Simulation summary

According to LDA, a (110) slab of cesium calcium bromide (CsCaBr3) in Cmcm (d_slab = 12.4 Å) has an E_vac − E_VBM of 6.46 eV.